First-principles data

HfZrCuZn (P4mm), lattice fixed to that of HfZrPdZn | DFT (LDA) | DOS near EF (about ±0.2 eV): 1.166 states/eV per atom | average vF: 2.033 10⁵ m/s